Within PBEsol molecular dynamics, a recoiling As atom in InGaAs2 (CuAu-ordered zinc blende structure, bonded to 2 Ga and 2 In, 144-atom cell at 0 K, kicked along [-1 0.89 0.53], 12° from pointing at a bonded neighbour, on a line that passes 0.5 Å from the Ga atom 2.4 Å ahead) (remark: not checked against measurements) is found to have a displacement threshold energy E_d for creating a stable defect of any kind of 9.52 eV.